Computed values

Compound; Case; Method; Remark; Quadrupole coupling C_Q of ⁷¹Ga [MHz]; Field-gradient asymmetry η
underdense amorphous InGaZnO4 of density 5.53 g/cm³; "Ga atom (bonded to 4 O; 2.66 Å from the defect) at an O vacancy holding one H (charge +1; as H on metal; the missing O was bonded to 1 In, 1 Ga and 1 Zn; nearest metals Zn at 1.9 Å, In at 2.1 Å, Ga at 2.7 Å, Zn at 3.4 Å and Zn at 3.4 Å)"; DFT (r2SCAN); "such values missed their lab check; a learned potential made the glass; includes a lasting rearrangement of the glass"; 19.3; 0.84